Within r²SCAN+U, MnTaO4 (space group P-1) is found to have a density of 7.51 g/cm³.
Within r²SCAN+U, orthorhombic Mg2NiO2(BO3) (space group Pbam, No. 55) is found to have a density of 3.99 g/cm³ and an energy above competing phases of -5 meV/atom.
Within DFT (r2SCAN), monoclinic K4AuTlSn3 (space group Cc, No. 9) is found to have a density of 4.64 g/cm³ and a cohesive energy of 2.45 eV/atom.
Within DFT (r2SCAN), rhombohedral Li4ScRhSn2 (space group R3m, No. 160) is found to have a density of 5.01 g/cm³, a cohesive energy of 3.35 eV/atom and a states at Fermi level of 0.47 per eV per atom.